crystal & symmetry & case & theory & remark & O self-force constant along the softest principal axis [eV/Å²] & intermediate principal on-site spring constant k$_{mid}$ of oxygen [eV/Å²] & on-site force constant of O along the stiffest direction [eV/Å²] \\
\hline
4H-SiC & P63mc & interstitial O, 4H polytype, neutral & r2SCAN meta-GGA & rough, as an atom is too loosely held to be harmonic; its structure depends on the supercell's size & 1.6 & 12.9 & 71.6 \\